DFT results

We ran r2SCAN+rVV10 on Cu2SbTe2 in P63/mmc and found that its unsigned quadrupole coupling constant (QCC) of Sb is 251 MHz, its highest NQR transition frequency for Sb is 75.2 MHz, its electric field gradient (EFG) Vzz at tellurium nuclei is 9.78 ×10²¹ V/m² and its tellurium electric field gradient (EFG) asymmetry parameter is 0.00.
When MgCuAuGa in F-43m is calculated with r2SCAN, the Drude plasma frequency is 8.03 eV, the root-mean-square Fermi velocity is 13.6 ×10⁵ m/s and the ρλ is 10.6 ×10⁻¹⁶ Ω m².
When In4SbSe3 in I4/mmm is calculated with r2SCAN+rVV10, the Fermi-level DOS projected onto In 5s orbitals (per eV per In atom) is 0.26, the Fermi-level DOS projected onto In 5p orbitals (per eV per In atom) is 0.14, the Fermi-level DOS projected onto Sb 5s orbitals (per eV per Sb atom) is 0.019, the Fermi-level DOS projected onto Sb 5p orbitals (per eV per Sb atom) is 0.20 and the Fermi-level DOS projected onto Se 4p orbitals (per eV per Se atom) is 0.26.
When CrIrPt₂ in P4mm is calculated with r2SCAN, the volume is 14.4 Å³ per atom.
When K2VO2F3 in Pnma is calculated with r2SCAN, the shear modulus G is 21.8 GPa, the E is 55.1 GPa, the Poisson's ratio is 0.27, the mass per unit volume is 3.10 g/cm³, the incompressibility K is 39.0 GPa and the universal anisotropic index is 0.22.
When Zr₂Ni₆Cu in C2/m is calculated with r2SCAN, the stiffness matrix element C46 is 10.9 GPa.
When Ta₄FeP in P4/mcc is calculated with r2SCAN, the bulk modulus K is 229 GPa.
When RbCeMgTe3 in Cmcm is calculated with r2SCAN+rVV10, the net spin moment is 0.00 μ_B/atom.
When RaMnF₆ in R3̄m is calculated with r2SCAN+U, the electron effective mass is 3.60 mₑ.
We ran r2SCAN shifted to the HSE06 gap on AlNb(PO₄)₂(SO₄) in Cc and found that its index of refraction at 589 nm for light polarized 4° from the c-axis is 1.73, its RI at 589 nm (along b) is 1.75 and its refractive index at 589 nm nearly normal to the bc plane is 1.78.
We ran r2SCAN+U+rVV10 on nickel hexafluoroantimonate (NiSb₂F₁₂) in P1̄ and found that its stiffness matrix element C11 is 55.1 GPa, its stiffness matrix element C12 is 17.3 GPa, its stiffness matrix element C13 is 14.3 GPa, its stiffness matrix element C22 is 80.0 GPa, its stiffness matrix element C23 is 20.3 GPa and its stiffness matrix element C33 is 45.0 GPa.
When CuPdP₂O₇ in C2 is calculated with HSE06, the calculated minimum direct energy gap is 3.24 eV.
We ran r2SCAN on TaCoIrCu in F4̄3m and found that its real permittivity ε′ at 633 nm is 6.4 and its optical dielectric constant (imaginary part, 633 nm) is 22.
We ran r2SCAN on La₄YN₄ in C2/m and found that its stiffness matrix element C46 is 3.5 GPa.
We ran r2SCAN on LaYMo₂C₃ in Cm and found that its Fermi-level DOS projected onto La 5d orbitals (per eV per La atom) is 0.57, its Fermi-level DOS projected onto La 4f orbitals (per eV per La atom) is 0.094, its Fermi-level DOS projected onto Y 4d orbitals (per eV per Y atom) is 0.51, its Fermi-level DOS projected onto Mo 4d orbitals (per eV per Mo atom) is 0.82 and its Fermi-level DOS projected onto C 2p orbitals (per eV per C atom) is 0.15.
We ran r2SCAN on La₃PdAg₂In₃ in P6̄2m and found that its bare intraband plasma frequency ħω_p is 2.93 eV, its minimum unscreened plasma energy over polarizations is 2.51 eV, its energy of the lowest plasmon mode is 11.50 eV, its −ε′/ε″ (633 nm) is 0.04, its solar energy absorption of an opaque layer is 43 % and its daylight transmission at 10 nm thickness is 25 %.
We ran r2SCAN on gamma-aluminium hydride and found that its Bader volume averaged over Al sites is 4.6 Å³ and its Bader volume averaged over H sites is 11.1 Å³.
We ran r2SCAN on CaAg₃Al in P6₃/mmc and found that its resistivity–mean free path product along the worst axis is 20.6 ×10⁻¹⁶ Ω m².
When NaRaBS₃ in C2/m is calculated with r2SCAN with spin–orbit coupling, the valence-band spin splitting is 0.00 meV, the coefficient α of the SOC-induced valence-band spin splitting is 0.00 eV Å, the spin splitting ΔCB is 0.00 meV and the spin-splitting coefficient α for conduction electrons is 0.00 eV Å.
We ran r2SCAN on Ga13Al3 in P1 and found that its E_form is 0.09 eV per atom.
When Mg2Ni3In3 in P63/mcm is calculated with r2SCAN, the resistivity–mean free path product along the worst axis is 21.9 ×10⁻¹⁶ Ω m².
We ran r2SCAN on ZrNb₂Ru₃ in P4/mmm and found that its per-atom electron population of the occupied Zr(4d) states is 2.9, its band center ε_4d − EF of occupied Zr states is -3.20 eV, its per-atom electron population of the occupied Nb(4d) states is 4.0, its band center ε_4d − EF of occupied Nb states is -3.49 eV, its per-atom electron population of the occupied Ru(4d) states is 7.3 and its band center ε_4d − EF of occupied Ru states is -3.35 eV.
When TiVInC in P-3m1 is calculated with r2SCAN, the unsigned quadrupole coupling constant (QCC) of V is 0.961 MHz, the highest NQR transition frequency for V is 0.206 MHz, the electric field gradient (EFG) Vzz at indium nuclei is -21.8 ×10²¹ V/m², the indium electric field gradient (EFG) asymmetry parameter is 0.00, the unsigned quadrupole coupling constant (QCC) of In is 408 MHz and the highest NQR transition frequency for In is 67.9 MHz.
We ran HSE06 on kremersite ((NH₄)₂FeCl₅·H₂O) and found that its highest Fe on-site moment magnitude within atom-centered spheres is 4.00 Bohr magnetons and its highest Cl on-site moment magnitude within atom-centered spheres is 0.14 Bohr magnetons. Measurements on (NH4)2FeCl5(H2O) (P21/c) find an ordered moment of 3.8 μB (single crystal, for Fe, 2 K, incommensurate cycloidal structure, zero field, neutron diffraction).